DFT results

- TaNi (Pm3̄m): DFT-r2SCAN volume per atom 14.2 Å³/atom